Simulation summary

[HSE] NaAg2AlCl6 (R3): E_f = -1.28 eV atom⁻¹
[SOGGA] SrMg2AsP (P3m1), 1/1 SL: E_f = -0.90 eV atom⁻¹
[MS-PBEl] Sn2Y2Cu2As3P (Cm) (remark: doubtful: it includes the strain energy of another functional's geometry): E_f = -0.61 eV atom⁻¹
[GGA-PBEsol] BeZn4S4Te (R3m): E_f = -0.70 eV atom⁻¹
[r²SCAN] TaHf3C4 (Pm-3m): E_f = -1.06 eV atom⁻¹
[GGA-PBEsol] Na4AuI2Cl (P2/m): E_f = -1.13 eV atom⁻¹
[optB88-vdW] La4O (Pm-3m): E_f = -1.25 eV atom⁻¹
[SCAN] ZrVW (Imma) (remark: doubtful: it includes the strain energy of another functional's geometry): E_f = -0.11 eV atom⁻¹